{"compound": "surface step (CH3)2NNH2* → N(CH3)2* + NH2* on Rh (111) precovered by 1.9 (EtCp) per nm²", "system": "1.57 nm² of surface per periodic cell", "method": "RPBE//rev-vdW-DF2", "remark": "the clean surface's cell may differ in width", "change in transition-state energy from the clean surface, with both energies relative to the gas [eV]": 0.34}
{"compound": "reaction Ir(CH2CHCHCH2)(Cp)* → Ir(CH2CHCHCH2)* + (Cp)* on Ir(111) precovered with 5.6 NH per nm²", "system": "1.61 nm² of surface per periodic cell", "method": "rev-vdW-DF2", "remark": "this method missed its lab check on clean surfaces' barriers; the layer has a lower arrangement that the search missed; counts from the reactant's rearranged layer; the top may be too high, as its layer is in a higher form than the reactant's; the search may have missed a lower arrangement of the layer; DFT didn't follow the whole path; it binds differently on the clean surface; the clean surface's value is doubtful", "change in transition-state energy from the clean surface, with both energies relative to the gas [eV]": 1.77}
{"compound": "reaction chd* → cyclo[CH2CHCHCHCHCH]* + H* on Mo(110) precovered with 2.3 (EtCp) per nm²", "system": "1.75 nm² cell, chd: 1,3-cyclohexadiene", "method": "r²SCAN+rVV10//rev-vdW-DF2", "remark": "the same calculation in rev-vdW-DF2 missed its lab check on clean surfaces' barriers; the clean surface's cell may differ in width", "change in transition-state energy from the clean surface, with both energies relative to the gas [eV]": 1.53}
{"compound": "reaction Ru(dmbd)(CO)3* → Ru(CH3C(CH2)C(CH2)CH2)(CO)3* + H* on Ru(10-15) precovered with 5.9 O per nm²", "system": "1.69 nm² cell, dmbd: 2,3-dimethylbutadiene", "method": "r²SCAN+rVV10//rev-vdW-DF2", "remark": "the same calculation in rev-vdW-DF2 missed its lab check on clean surfaces' barriers; the barrier may be too high, as the path starts above the reactants' lowest state; the layer rearranges into a higher form than its reference, and a lower one may exist; the search may have missed a lower arrangement of the layer; the clean surface was searched harder than the layer; it binds differently on the clean surface", "change in transition-state energy from the clean surface, with both energies relative to the gas [eV]": 2.59}